Q: What does a mean-field microkinetic model on RPBE//rev-vdW-DF2 (worse than guessing on published processes) give for Ru deposited on Ru(10-15) by thermal ALD, precursor Ru(Me-amd)2(CO)2, first co-reactant O3, second co-reactant H2 (doses: 10 Pa for 2 s then 100 Pa for 10 s then 100 Pa for 10 s, with 5 s purges, Me-amd: N,N'-dimethylacetamidinate) (remark: this model missed its lab check; every site acts as a step edge in the model; the precursor already loosens a ligand as it lands; the model has no sink for the precursor's carbon, so any that stays limits growth; etching; that may be false, as this functional puts deposition too far uphill; the outcome rests on a by-product's vapour pressure, which is very unsure; etching may be this functional's error)?
A: The net Ru growth per cycle (400 °C) is -22000 atoms/nm².